DFT results

[PBEsol ΔSCF on r2SCAN+rVV10 geometries] amorphous HfO2 bearing 6.7 OH groups per square nanometer, surface Hf atom (bonded to 6 O, and to F of the adsorbate; 3.3 Å below the adsorbate-free surface's top heavy atom) beside intact adsorbed SF4, coverage 0.84 per nm² (remark: its lab check passed, but had no case like this; one small patch, and a learned potential made the glass; its calibration, in a metal, may not carry over; less sure for a transition metal in a compound): core-level Hf 4f7/2 binding energy (from the vacuum level of the adsorbate-free surface, calibrated to one measured line) = 20.52 eV